DFT results

compound  case  method  remark  result
bare bixbyite In2O3(111)  Cl atom (in Cl4Ta; bonded to Ta, and to In of the surface; Cl-Ta 2.85 Å, Cl-surface In 2.52 Å) of reacted TaCl5 (split into Cl4Ta (on In and O) and Cl (on In)), coverage 0.56 per nm²  PBEsol ΔSCF on r²SCAN+rVV10 geometries  its lab check passed, but had no case like this; other products may be lower  core-level Cl 2p3/2 binding energy (from the vacuum level of the adsorbate-free surface, calibrated to one measured line) 203.45 eV
hydroxylated (1̄11) face of monoclinic-phase HfO₂ bearing 2.3 terminal and 2.3 bridging OH groups per square nanometer  Cl atom (in Cl3Ge; bonded to Ge) of reacted GeCl4 (split into Cl3Ge (on Hf and O) and Cl (on Hf)), 0.76 nm⁻² coverage  PBEsol ΔSCF on r²SCAN+rVV10 geometries  its lab check passed, but had no case like this; other products may be lower  core-level Cl 2p3/2 binding energy (from the vacuum level of the adsorbate-free surface, calibrated to one measured line) 203.66 eV
clean Ta(110)  Cl atom (in ClSi; bonded to Si) of reacted SiHCl3 (split into ClSi (on Ta), H (on Ta) and 2 × Cl (on Ta)), 0.81 nm⁻² coverage  r²SCAN ΔSCF on r²SCAN+rVV10 geometries  its lab check passed, but had no case like this; other products may be lower  core-level Cl 2p3/2 binding energy (from the Fermi level, calibrated to one measured line) 198.77 eV
bare Co(0001)  Cl atom (bonded to 3 Co of the surface) of adsorbed atomic Cl, coverage 1.19 per nm²  PBEsol ΔSCF on r²SCAN+rVV10 geometries  -  core-level Cl 2p3/2 binding energy (from the Fermi level, calibrated to one measured line) 198.76 eV
bare anatase-phase TiO₂ (101) substrate  Cl atom (bonded to Ta; 2.4 Å above the adsorbate-free surface's top heavy atom; one of 2 alike) of intact adsorbed TaCl5, 0.86 nm⁻² coverage  PBEsol ΔSCF on r²SCAN+rVV10 geometries  its lab check passed, but had no case like this  core-level Cl 2p3/2 binding energy (from the vacuum level of the adsorbate-free surface, calibrated to one measured line) 204.18 eV
pristine GaN(101̄0)  Cl atom (bonded to Ti, and to Ga of the surface; one of 4 alike) of intact adsorbed TiCl4, 1.01 nm⁻² coverage  PBEsol ΔSCF on r²SCAN+rVV10 geometries  its lab check passed, but had no case like this; partly dissociated, with a bond stretched by over 18%  core-level Cl 2p3/2 binding energy (from the vacuum level of the adsorbate-free surface, calibrated to one measured line) 203.87 eV
clean Ir(111)  Cl atom (bonded to W, and to Ir of the surface; one of 4 alike) of intact adsorbed WCl6, 0.98 nm⁻² coverage  r²SCAN ΔSCF on r²SCAN+rVV10 geometries  its lab check passed, but had no case like this; at best metastable, as a reacted form is lower  core-level Cl 2p3/2 binding energy (from the Fermi level, calibrated to one measured line) 198.12 eV
(100)-oriented Si₀.₅Ge₀.₅ with a bare surface (tilted dimers, p(2×2) superstructure)  Cl atom (bonded to Si of the surface) of reacted SiCl4 (split into Cl3Si (on Ge) and Cl (on Si)), 0.82 nm⁻² coverage  HSE06 ΔSCF on r²SCAN+rVV10 geometries  its lab check passed, but had no case like this; one random arrangement of the alloy; other products may be lower  core-level Cl 2p3/2 binding energy (from the vacuum level of the adsorbate-free surface, calibrated to one measured line) 203.81 eV